DFT results

formula  symmetry  theory  formation energy [eV/atom]
BaZn2P2  Pnma  DFT-r2SCAN  -0.84